DFT-HSE06 predicts that KScCdF6 in P312 has a calculated density of 3.215 g/cm³, an average distance from each atom to its closest neighbor of 2.129 Å, an a of 5.792 Å and an average of the 6 shortest interatomic distances from the K site of 2.732 Å.

DFT-r2SCAN gives CsYSe2 in R-3m a calculated density of 4.830 g/cm³, an average distance from each atom to its closest neighbor of 3.074 Å, an a of 4.246 Å, a unit-cell edge length c of 25.09 Å and an average of the 6 shortest interatomic distances from the Y site of 2.900 Å.

DFT-r2SCAN predicts that Cd1 Hg3 S1 Se1 Te2 in No. 8 has a calculated density of 7.147 g/cm³, an average distance from each atom to its closest neighbor of 2.658 Å, an a of 8.937 Å, a lattice parameter b of 8.932 Å, a unit-cell edge length c of 6.290 Å and a conventional-cell β of 90.14 degrees.

DFT-HSE06 gives O7 Sc2 Zr2 in No. 227 a calculated density of 4.837 g/cm³, an average distance from each atom to its closest neighbor of 2.098 Å, an a of 10.18 Å and an average of the 8 shortest interatomic distances from the Sc site of 2.332 Å.

DFT-r2SCAN predicts that Cu2 O1 Se1 in No. 9 has a calculated density of 6.173 g/cm³, an average distance from each atom to its closest neighbor of 2.037 Å, a conventional-cell β of 123.2 degrees and an average of the 2 shortest interatomic distances from the Cu site of 1.937 Å.

DFT-r2SCAN gives InGa3As4 in Amm2 a calculated density of 5.080 g/cm³, an average distance from each atom to its closest neighbor of 2.472 Å, an a of 4.084 Å, a lattice parameter b of 9.889 Å, a unit-cell edge length c of 10.10 Å and an avg. distance from In to its 4 NNs of 2.603 Å.

Experiment gives Ag2Se (P212121) a density of 8 g/cm³. DFT-r2SCAN gives Ag2Se in P-3m1 a calculated density of 7.930 g/cm³, an average distance from each atom to its closest neighbor of 2.737 Å, an a of 4.258 Å, a unit-cell edge length c of 3.930 Å and an average of the 6 shortest interatomic distances from the Ag site of 2.814 Å.

DFT-r2SCAN predicts that Mg3 Se1 Te3 Zn1 in No. 25 has a calculated density of 4.073 g/cm³, an average distance from each atom to its closest neighbor of 2.641 Å, an a of 4.404 Å, a lattice parameter b of 8.943 Å, a unit-cell edge length c of 6.212 Å and an average of the 4 shortest interatomic distances from the Zn site of 2.605 Å.

DFT-r2SCAN gives Ti2NiB2 in P4/mbm a calculated density of 5.653 g/cm³, an average distance from each atom to its closest neighbor of 2.112 Å, an a of 5.504 Å, a unit-cell edge length c of 3.415 Å and an average of the 12 shortest interatomic distances from the Ni site of 2.502 Å.

DFT-r2SCAN predicts that Al1 Pt1 Ru1 Ti1 in No. 216 has a calculated density of 10.69 g/cm³, an average distance from each atom to its closest neighbor of 2.655 Å, an a of 6.132 Å and an average of the 8 shortest interatomic distances from the Pt site of 2.655 Å.

DFT-r2SCAN predicts that Hg2Mg4SeTe5 in P3m1 has a calculated density of 5.052 g/cm³, an average distance from each atom to its closest neighbor of 2.756 Å, an a of 4.556 Å, a unit-cell edge length c of 22.22 Å and an average of the 4 shortest interatomic distances from the Mg site of 2.779 Å.

DFT-r2SCAN gives As1 Pd1 S4 V2 in No. 164 a calculated density of 5.130 g/cm³, an average distance from each atom to its closest neighbor of 2.339 Å, an a of 3.150 Å, a unit-cell edge length c of 15.49 Å and an average of the 2 shortest interatomic distances from the As site of 2.559 Å.

DFT-r2SCAN predicts that Pd2AuCu in P4/mmm has a calculated density of 13.37 g/cm³, an average distance from each atom to its closest neighbor of 2.650 Å, an a of 2.826 Å, a unit-cell edge length c of 7.365 Å and an average of the 12 shortest interatomic distances from the Pd site of 2.756 Å.

DFT-HSE06 gives Al2 As1 Ga2 P2 Sb1 in No. 35 a calculated density of 4.066 g/cm³, an average distance from each atom to its closest neighbor of 2.437 Å, an a of 8.048 Å, a lattice parameter b of 8.052 Å, a unit-cell edge length c of 5.697 Å and an avg. distance from As to its 4 NNs of 2.471 Å.

DFT-r2SCAN predicts that C2 Cs1 S6 Sc1 in No. 148 has a calculated density of 2.461 g/cm³, an average distance from each atom to its closest neighbor of 1.984 Å, an a of 5.982 Å, a unit-cell edge length c of 25.75 Å and an average of the 6 shortest interatomic distances from the Sc site of 2.609 Å.

DFT-r2SCAN predicts that Nb1 Zr1 in No. 129 has a calculated density of 7.419 g/cm³, an average distance from each atom to its closest neighbor of 2.901 Å, an a of 3.377 Å, a unit-cell edge length c of 7.226 Å and an average of the 13 shortest interatomic distances from the Nb site of 3.076 Å.

DFT-PBEsol gives Au2 B1 in No. 58 a calculated density of 14.84 g/cm³, an average distance from each atom to its closest neighbor of 2.152 Å, an a of 4.979 Å, a lattice parameter b of 5.026 Å, a unit-cell edge length c of 3.619 Å and an average of the 3 shortest interatomic distances from the Au site of 2.237 Å.

DFT-HSE06 predicts that YNbS4 in P2/c has a calculated density of 3.968 g/cm³, an average distance from each atom to its closest neighbor of 2.442 Å, an a of 6.236 Å, a lattice parameter b of 6.601 Å, a unit-cell edge length c of 6.486 Å and a conventional-cell β of 103.6 degrees.

DFT-r2SCAN gives Ga2 O5 Ti1 in No. 63 a calculated density of 5.004 g/cm³, an average distance from each atom to its closest neighbor of 1.883 Å, an a of 3.618 Å, a lattice parameter b of 9.808 Å, a unit-cell edge length c of 9.999 Å and an average of the 6 shortest interatomic distances from the Ga site of 2.004 Å.

DFT-HSE06 gives Cd3 Hg1 Mn2 Te6 in No. 156 (remark: not the ground state) a calculated density of 5.672 g/cm³, an average distance from each atom to its closest neighbor of 2.804 Å, an a of 4.611 Å, a unit-cell edge length c of 22.47 Å and an average of the 4 shortest interatomic distances from the Mn site of 2.786 Å.

DFT-r2SCAN gives Ga4 Hf3 Sb4 Ti1 in No. 107 a calculated density of 8.999 g/cm³, an average distance from each atom to its closest neighbor of 2.805 Å, an a of 5.414 Å, a unit-cell edge length c of 16.99 Å, an avg. distance from Ti to its 9 NNs of 2.888 Å and an avg. distance from Hf to its 9 NNs of 2.934 Å.

DFT-PBEsol gives Mn2 Sn2 Sr1 in No. 139 a calculated density of 6.308 g/cm³, an average distance from each atom to its closest neighbor of 2.813 Å, an a of 4.450 Å, a unit-cell edge length c of 11.56 Å and an average of the 16 shortest interatomic distances from the Sr site of 3.556 Å.

DFT-PBEsol predicts that Hg2 S1 Se1 Sn1 Te1 in No. 4 (remark: doubtful) has a calculated density of 6.965 g/cm³.

DFT-r2SCAN predicts that Al5As4Sb in R3m has a calculated density of 3.829 g/cm³, an average distance from each atom to its closest neighbor of 2.476 Å, an a of 4.084 Å, a unit-cell edge length c of 50.11 Å and an average of the 4 shortest interatomic distances from the Al site of 2.504 Å.

DFT-r2SCAN gives Sr4N2Se in Cmcm a calculated density of 4.502 g/cm³, an average distance from each atom to its closest neighbor of 2.650 Å, an a of 3.989 Å, a lattice parameter b of 13.08 Å, a unit-cell edge length c of 12.94 Å and an average first-shell bond length around the Sr site of 2.671 Å.

DFT-r2SCAN predicts that CdInSbS in R3m has a calculated density of 5.188 g/cm³, an average distance from each atom to its closest neighbor of 2.629 Å, an a of 4.446 Å, a unit-cell edge length c of 21.37 Å and an average of the 4 shortest interatomic distances from the Sb site of 2.769 Å.

DFT-r2SCAN predicts that Ge1 Si7 in No. 215 has a calculated density of 2.734 g/cm³, an average distance from each atom to its closest neighbor of 2.364 Å, an a of 5.469 Å, an avg. distance from Ge to its 4 NNs of 2.391 Å and an avg. distance from Si to its 4 NNs of 2.365 Å.

DFT-PBEsol gives Pb5 S2 Se4 Sn1 in No. 12 a calculated density of 7.822 g/cm³, an average distance from each atom to its closest neighbor of 2.966 Å, an a of 7.373 Å, a lattice parameter b of 12.74 Å, a unit-cell edge length c of 7.362 Å and a conventional-cell β of 109.6 degrees.

DFT-r2SCAN gives TaW4Nb in P-3m1 a calculated density of 16.97 g/cm³, an average distance from each atom to its closest neighbor of 2.768 Å, an a of 4.527 Å, a unit-cell edge length c of 5.564 Å and an average of the 8 shortest interatomic distances from the Nb site of 2.780 Å.

DFT-PBEsol gives Cs3 H4 Rb1 Se4 in No. 1 a calculated density of 3.542 g/cm³, an average distance from each atom to its closest neighbor of 2.055 Å, an a of 7.307 Å, a lattice parameter b of 7.310 Å, a unit-cell edge length c of 7.805 Å and an avg. distance from Cs to its 10 NNs of 3.556 Å.

DFT-HSE06 gives Ca1 S4 Sr1 in No. 13 a calculated density of 2.848 g/cm³, an average distance from each atom to its closest neighbor of 2.391 Å, an a of 8.719 Å, a lattice parameter b of 4.534 Å, a unit-cell edge length c of 8.580 Å and a conventional-cell β of 118.4 degrees.

DFT-HSE06 gives BaSr3Zn2As2Sb2 in Pm a calculated density of 4.735 g/cm³, an average distance from each atom to its closest neighbor of 2.716 Å, an a of 7.778 Å, a lattice parameter b of 4.514 Å, a unit-cell edge length c of 9.628 Å and a conventional-cell β of 106.5 degrees.